Simulation summary

Crystal; Space group; Theory; Result
Hg₈S₇Se; No. 156; PET-MAD-S 1.6 (machine-learned potential); "polycrystalline shear modulus in the Voigt-Reuss-Hill approximation 12.50 GPa; polycrystalline Young's modulus (Hill) 34.76 GPa; elastic tensor component C11 70.60 GPa; elastic tensor component C12 47.33 GPa; elastic tensor component C13 39.09 GPa; elastic tensor component C33 82.53 GPa"
InWN₃; No. 11; PET-MAD-S 1.6 (machine-learned potential); "polycrystalline shear modulus in the Voigt-Reuss-Hill approximation 34.89 GPa; polycrystalline Young's modulus (Hill) 92.91 GPa; Voigt-Reuss-Hill Poisson ratio ν_VRH 0.331; polycrystalline longitudinal sound velocity 4.309 km/s; polycrystalline shear wave velocity 2.164 km/s; Θ_D (elastic) 291.8 K"
YIn₂Sc₃O₆; No. 12; MACE-MPA-0 (machine-learned potential); "polycrystalline shear modulus in the Voigt-Reuss-Hill approximation 38.96 GPa; polycrystalline Young's modulus (Hill) 103.1 GPa; highest phonon frequency at q = 0 for the cell used in the calculation 521.4 cm^-1; mixing energy relative to YScO₂ and InScO₂ in the R-3m structure -8.096 meV atom⁻¹; Voigt-Reuss-Hill Poisson ratio ν_VRH 0.323; polycrystalline longitudinal sound velocity 5.679 km/s"
InAlTe3; Cmc21; BEEF-vdW; "polycrystalline shear modulus in the Voigt-Reuss-Hill approximation 7.57 GPa; polycrystalline Young's modulus (Hill) 19.20 GPa; Voigt-Reuss-Hill Poisson ratio ν_VRH 0.269"